Calculated properties

| Formula | Space group | System | Functional | Remark | Result |
|---|---|---|---|---|---|
| Hg2TeF5 | C2 | wavelength: 326, thickness: 10 | r²SCAN, for the best-conducting or the mean polarisation | - | Epl of the lowest plasmon mode (best-conducting or average polarization) 1.99 eV; photon energy for an interband contribution of 1 to the imaginary permittivity (light polarized along the best-conducting direction or polarization-averaged) 3.52 eV |
| tetragonal Zr₂CN | I4₁/amd | - | r²SCAN, for the best-conducting or the mean polarisation | above a zero of ε1 at 2.05 eV that is too damped to count | Epl of the lowest plasmon mode (best-conducting or average polarization) 15.87 eV |
| tetragonal Cu₅Be₅Zn₂ | P4mm | - | r²SCAN, for the best-conducting or the mean polarisation | - | Epl of the lowest plasmon mode (best-conducting or average polarization) 16.63 eV |
| BaCa8Pd | P-31m | - | r²SCAN, for the best-conducting or the mean polarisation | - | Epl of the lowest plasmon mode (best-conducting or average polarization) 4.15 eV |
| tetragonal Ti₄ON₄ | I4/m | wavelength: 555, thickness: 200 | PBEsol, for the best-conducting or the mean polarisation | above a zero of ε1 at 2.01 eV that is too damped to count | Epl of the lowest plasmon mode (best-conducting or average polarization) 12.65 eV |
| tetragonal RbNaMgSb | P4/nmm | - | r²SCAN, for the best-conducting or the mean polarisation | - | Epl of the lowest plasmon mode (best-conducting or average polarization) 1.15 eV |
| cubic Hg₂Ga₃ | I4̄3d | - | r²SCAN, for the best-conducting or the mean polarisation | - | Epl of the lowest plasmon mode (best-conducting or average polarization) 11.39 eV |
| KSr3Ta4O12 | P4/mmm | - | r²SCAN, for the best-conducting or the mean polarisation | - | Epl of the lowest plasmon mode (best-conducting or average polarization) 2.21 eV |
| cubic V₃PtN | Pm3̄m | - | r²SCAN, for the best-conducting or the mean polarisation | above a zero of ε1 at 0.17 eV that is too damped to count | Epl of the lowest plasmon mode (best-conducting or average polarization) 11.65 eV |
| triclinic K₂GeH₂ | P1̄ | wavelength: 555, thickness: 200 | r²SCAN, for the best-conducting or the mean polarisation | - | Epl of the lowest plasmon mode (best-conducting or average polarization) 1.55 eV |
| D022 hafnium trialuminide | I4/mmm | - | r²SCAN, for the best-conducting or the mean polarisation | above a zero of ε1 at 1.10 eV that is too damped to count | Epl of the lowest plasmon mode (best-conducting or average polarization) 16.67 eV |
| tetragonal AlCrZr₁₂N₁₆ | P4/mmm | wavelength: 555, thickness: 200 | PBEsol, for the best-conducting or the mean polarisation | - | Epl of the lowest plasmon mode (best-conducting or average polarization) 1.86 eV |